DFT results

Task: estimate the r2SCAN+rVV10 result for the band of the symmetric Si-C stretch of CH3 bonded to Si (mixed with the symmetric Si-O stretch of O bonded to two Si; one mode per cell) at the reacting site before the step O-SiMe3* + ZrCl4 → O-ZrCl3* + SiMe3Cl (earlier: SiMe3(NMe2) binds at O-H and loses NMe2 as HNMe2) on alpha-cristobalite SiO2 (101) surface carrying 4.9 × 10¹⁴ single silanols/cm² (1.6 nm² cell).
Answer: average length of the bonds undergoing the stretching vibration 1.860 Å and Cartesian harmonic force constant k coupling the two atoms along their bond 15.3 eV/Å²

Q: What does DFT-PBEsol give for the band of the Hf-O stretch of OH bonded to two Hf (the lower in wavenumber of 2 such; one mode per cell) at the reacting site after the step O-HfCl3* + H2O → O-HfCl2(OH)* + HCl (earlier: HfCl4 binds at O-H and loses Cl as HCl) on hydroxylated monoclinic HfO2(-111), with 2.3 terminal OH and 2.3 bridging OH per nm² (1.3 nm² cell) (remark: the product may have lower forms)?
A: The average length of the bonds undergoing the stretching vibration is 2.143 Å.